Computed values

[DD-RSH-CAM] InAl3As4 (indium aluminum arsenide) [P-43m], iridium substitutional on aluminum (IrAl), atomically ordered alloy (remark: spin-orbit coupling matters here, and is left out; less sure for a partly filled d or f shell): transition level above valence band (+1/0) = 0.69 eV, transition level below conduction band (+1/0) = 1.57 eV, transition level above valence band (0/-1) = 1.45 eV, transition level below conduction band (0/-1) = 0.81 eV, transition level above valence band (-1/-2) = 1.84 eV, transition level below conduction band (-1/-2) = 0.42 eV
[HISS] diamond (C), palladium on a lattice site (PdC), total spin moment of 0 μB in the +2 charge state and 1 μB in the +1 charge state (remark: this method missed its lab check): transition level above valence band (+2/+1) = 1.11 eV, transition level below conduction band (+2/+1) = 4.91 eV
[DD-RSH-CAM] bixbyite Sc2O3, lithium substitutional on scandium (LiSc), lattice site of multiplicity 8 and Wyckoff letter a, bonded to 6 O, bond lengths averaging 2.12 Å (remark: the host's gap may be too wide): transition level above valence band (+3/+2) = 1.07 eV, transition level below conduction band (+3/+2) = 6.21 eV, transition level above valence band (+2/-1) = 1.98 eV, transition level below conduction band (+2/-1) = 5.30 eV, transition level above valence band (-1/-2) = 2.20 eV, transition level below conduction band (-1/-2) = 5.08 eV
[rev-vdW-DF2] Pt-site Nb in free-standing 1T-PtS2 single layer (remark: such values missed their lab check): transition level above valence band (+1/0) = 0.89 eV, transition level below conduction band (+1/0) = 0.87 eV, transition level relative to the vacuum level (+1/0) = -5.67 eV
[DFT-r2SCAN] quartz (SiO2) [P3221], tin substitutional on silicon paired with a carbon substitutional on silicon (SnSi–CSi), most favourable atomic arrangement for each defect charge (remark: its two charges lie on unlike sites or axes; not checked against measurements): transition level above valence band (+1/0) = 0.09 eV, pressure coefficient of the transition level's height above the valence band (+1/0) = -77 meV/GPa, pressure coefficient of the transition level's depth below the conduction band (+1/0) = 170 meV/GPa
[r²SCAN with HSE06 band edges] Al7BN8 [Cm], cobalt substitutional on boron (CoB), atomically ordered alloy (remark: less sure for a partly filled d or f shell; a charge may not be stable; the host's gap may be too narrow; this method missed its lab check): transition level above valence band (+2/+1) = 0.27 eV, transition level below conduction band (+2/+1) = 4.82 eV
[HISS] Si, silicon interstitial paired with arsenic on a lattice site (Si(i)–As(Si)), total spin moment of 0 μB in the +3 charge state and 1 μB in the +2 charge state (remark: one charge is never the lowest (negative U); the pair isn't bound at some charges; this method missed its lab check): transition level above valence band (+3/+2) = 0.38 eV, transition level below conduction band (+3/+2) = 1.04 eV
[DD-r²SCAN] wurtzite AlN [P63mc], Au on Al's site, net spin 3 μB at charge +1 and 2 μB at charge 0: transition level above valence band (+1/0) = 1.67 eV, transition level below conduction band (+1/0) = 4.98 eV
[DFT-HSE06] diamond-cubic Ge [Fd-3m], In on Ge's site next to In on Ge's site, net spin 1 μB at charge -1 and 0 μB at charge -2 (remark: the pair isn't bound at some charges): transition level above valence band (-1/-2) = 0.60 eV, transition level below conduction band (-1/-2) = 0.19 eV
[DD-RSH-CAM] zinc-blende BAs, iridium substitutional on boron (IrB) (remark: spin-orbit coupling matters here, and is left out; less sure for a partly filled d or f shell): transition level above valence band (+1/0) = 0.71 eV, transition level below conduction band (+1/0) = 1.08 eV, transition level above valence band (0/-1) = 1.51 eV, transition level below conduction band (0/-1) = 0.28 eV
[DD-r²SCAN] 4H-SiC [P63mc], carbon vacancy paired with a phosphorus substitutional on carbon (VC–PC), at two h-type C lattice sites, spin moment 1 μB in the 0 charge state and 0 μB in the -1 charge state (remark: one charge is never the lowest (negative U)): transition level above valence band (0/-1) = 2.32 eV, transition level below conduction band (0/-1) = 1.18 eV
[DFT-HSE06] GaAs (gallium arsenide), gallium vacancy paired with a sulfur substitutional on arsenic (VGa–SAs), most favourable atomic arrangement for each defect charge (remark: the spin is unsure): transition level above valence band (0/-1) = 0.27 eV, pressure coefficient of the transition level's height above the valence band (0/-1) = -7 meV/GPa, pressure coefficient of the transition level's depth below the conduction band (0/-1) = 124 meV/GPa
[HISS] HfSiO4 [I41/amd], nickel substitutional on hafnium (NiHf), total spin moment of 3 μB in the -1 charge state and 2 μB in the -2 charge state (remark: this method missed its lab check): transition level above valence band (-1/-2) = 1.85 eV, transition level below conduction band (-1/-2) = 6.35 eV
[r²SCAN with HSE06 band edges] InAlP2 (indium aluminum phosphide) [P-4m2], cobalt at an interstitial site (Co(i)) (remark: a lower state may be missing; less sure for a partly filled d or f shell): transition level above valence band (+2/+1) = 0.34 eV, transition level below conduction band (+2/+1) = 1.93 eV, transition level above valence band (+1/0) = 1.53 eV, transition level below conduction band (+1/0) = 0.73 eV, transition level above valence band (0/-1) = 1.88 eV, transition level below conduction band (0/-1) = 0.39 eV
[HISS] sinoite (Si2N2O), titanium substitutional on silicon (TiSi), total spin moment of 1 μB in the -1 charge state and 2 μB in the -2 charge state (remark: one charge is never the lowest (negative U); this method missed its lab check): transition level above valence band (-1/-2) = 6.95 eV, transition level below conduction band (-1/-2) = 0.48 eV
[DD-r²SCAN] cubic ZnS, chromium substitutional on zinc (CrZn), most favourable atomic arrangement for each defect charge (remark: not checked against measurements): transition level above valence band (0/-1) = 2.93 eV, pressure coefficient of the transition level's height above the valence band (0/-1) = -3 meV/GPa, pressure coefficient of the transition level's depth below the conduction band (0/-1) = 65 meV/GPa; vs experiment: ZnS (phase not stated): defect level above the valence band 2.48 eV (for Cr, acceptor (-/0), substitutional on cation site)
[DFT-HSE06] single Zn atom adsorbed on a suspended 2H-WSe2 monolayer (remark: the carrier is lower when delocalised; such values missed their lab check): transition level above valence band (+1/0) = -0.36 eV, transition level below conduction band (+1/0) = 2.43 eV, transition level relative to the vacuum level (+1/0) = -5.83 eV
[DFT-r2SCAN] GaN (gallium nitride), nitrogen vacancy paired with a phosphorus substitutional on nitrogen (VN–PN), total spin moment of 1 μB in the 0 charge state and 0 μB in the -1 charge state (remark: this method missed its lab check): transition level above valence band (0/-1) = 2.28 eV, transition level below conduction band (0/-1) = 0.09 eV
[HISS] monoclinic HfO2 [P21/c], C on O's site next to Si on Hf's site, on the O site with 4 Hf neighbours at a mean 2.20 Å, net spin 0 μB at charge 0 and 1 μB at charge -1 (remark: it has rearranged away from the named sites; one charge is never the lowest (negative U); this method missed its lab check): transition level above valence band (0/-1) = 3.87 eV, transition level below conduction band (0/-1) = 2.70 eV
[DFT-HSE06] HfZrO4 [P21], Rh on Zr's site, an ordered alloy (remark: less sure for a partly filled d or f shell; an unsure finite-size correction; the host's gap may be too narrow): transition level above valence band (-3/-5) = 4.89 eV, transition level below conduction band (-3/-5) = 0.85 eV
[G₀W₀@r²SCAN + r²SCAN relaxation energies] InAl3P4 [P-43m], Ba on In's site, an ordered alloy (remark: the host's gap may be too narrow; not converged with the cell's size; not checked against measurements): transition level above valence band (+1/0) = 0.85 eV, transition level above valence band (0/-1) = 1.11 eV
[r²SCAN with HSE06 band edges] tetragonal TiPbO3 [P4mm], niobium substitutional on lead (NbPb) (remark: less sure for a partly filled d or f shell; the host's gap is unsure): transition level above valence band (+3/+2) = 1.78 eV, transition level below conduction band (+3/+2) = 1.28 eV
[rev-vdW-DF2] antimony adatom on free-standing single-layer 1T-ZrS2 (remark: such values missed their lab check): transition level above valence band (+2/+1) = 0.29 eV, transition level below conduction band (+2/+1) = 0.85 eV, transition level relative to the vacuum level (+2/+1) = -6.31 eV, transition level above valence band (+1/0) = 1.02 eV, transition level below conduction band (+1/0) = 0.11 eV, transition level relative to the vacuum level (+1/0) = -5.57 eV
[PBEsol on r²SCAN geometries] interstitially incorporated Ni in amorphous HfAl2O5, most stable site in each amorphous cell, cell-averaged (remark: not checked against measurements; a learned potential made the glass): transition level above valence band (+3/+2) = 0.62 eV, transition level above valence band (+2/+1) = 1.75 eV, transition level above valence band (+1/0) = 2.27 eV, transition level above valence band (0/-1) = 3.60 eV